Simulation summary

Crystal & System & Functional & Remark & Result \\
\hline
reaction SiI* → I* + Si* on Si-terminated hexagonal MoSi2(10-11) & - & rev-vdW-DF2 & the barrier may be too low, as DFT didn't follow the whole path & Si-I distance in the transition state (breaking bond) 2.99 Å; magnitude of the transition state's imaginary frequency (rigid slab) 24 cm-1; net Bader charge on the adsorbate in the transition state -0.27 e; zero-point correction to the forward barrier -0.01 eV \\
low-density amorphous InGaZnO4 (5.24 g/cm³) & O atom (bonded to 3 In at 2.06 to 2.11 Å), defect-free, quenched sample 6 & r²SCAN with semicore states & such values missed their lab check; a learned potential made the glass & quadrupole coupling C_Q of ¹⁷O 5.00 MHz \\